Calculated properties

When Mo((CH3)3CN)2Cl2 adsorbed on Mo(110) precovered with 9.1 NH per nm² (surface cell area 1.75 nm²) is calculated with rev-vdW-DF2 (remark: this method missed its lab check on clean surfaces; the layer rearranges into a higher form than its reference, and a lower one may exist; an adsorbed state may be short-lived; it may split as it lands; the layer has a lower arrangement that the search missed), the change in adsorbate binding energy from the clean surface (positive = weakened, negative = strengthened) is 2.16 eV. When a Zr atom (in C8H26N4Zr; bonded to 4 N, and to 2 O of the surface) of reacted Zr(NMe2)4 (turned into C8H26N4Zr (with H2 from the slab, on O)) on HfO2(001) (monoclinic, hydroxylated, bridging OH at 7.6 nm⁻²) (θ = 0.95 nm⁻²) is calculated with HSE06 ΔSCF on r2SCAN+rVV10 geometries (remark: not checked against measurements; other products may be lower; less sure for a transition metal in a compound), the ΔBE(Zr 3d5/2) relative to Zr bonded to 4 N in gas-phase Zr(NMe2)4 is 1.28 eV.